DFT results

formula, space group, case, functional, result
rhombohedral ordered Ga0.4Al0.6As, "R3m, no. 160", "(11-20) surface plane, film 8.1 angstroms in thickness", PBE, mean nearest-neighbor separation 2.463 Å; separation of the film's two opposite outermost atomic planes 6.631 Å; separation of the closest pair of atoms 2.447 Å
α-quartz germanium(IV) oxide, "P3_221, no. 154", "(0001) surface plane, film 7.7 angstroms in thickness", PBE, mean nearest-neighbor separation 1.771 Å; separation of the film's two opposite outermost atomic planes 5.629 Å; separation of the closest pair of atoms 1.741 Å
monoclinic SiGeN2O, "P2_1, no. 4", "(100) surface plane, film 9.7 angstroms in thickness", PBE, mean nearest-neighbor separation 1.700 Å; separation of the film's two opposite outermost atomic planes 8.185 Å; separation of the closest pair of atoms 1.623 Å
orthorhombic NiPtSi2, "Pmn2_1, no. 31", "(100) surface plane, film 3.5 angstroms in thickness", PBE, mean nearest-neighbor separation 2.248 Å; separation of the film's two opposite outermost atomic planes 1.782 Å; separation of the closest pair of atoms 2.201 Å
MnP-type zirconium monotelluride, -, "(001) surface plane, film 3.5 angstroms in thickness", PBE, mean nearest-neighbor separation 2.943 Å; separation of the film's two opposite outermost atomic planes 2.541 Å; separation of the closest pair of atoms 2.943 Å
molybdenum monophosphide (MoP), -, "(10-10) slab, ≈14 Å thick, P → C substitution at the outermost P sites", PBE, mean nearest-neighbor separation 2.360 Å; out-of-plane distance between the outermost atoms 11.84 Å; distance from a substituted site to the nearest host atom in the film 2.172 Å
CoNiAl2, P21, "(001) surface, 4.6 Å film", PBEsol, mean nearest-neighbor separation 2.340 Å; separation of the film's two opposite outermost atomic planes 2.983 Å; separation of the closest pair of atoms 2.299 Å
thortveitite-type magnesium diarsenate, -, "(110) surface plane, film 5.1 angstroms in thickness", r2SCAN, mean nearest-neighbor separation 1.746 Å; separation of the film's two opposite outermost atomic planes 4.219 Å; separation of the closest pair of atoms 1.674 Å